Simulation summary

An ordered alloy with In substituting for 1 of 16 Si atoms in Si (Fd-3m, cubic) (neutral Si15In supercell, space group F-43m) was studied in r2SCAN (remark: good to about 1 Å³), where its misfit volume per In solute atom with respect to the pure host equals 12.3 Å³.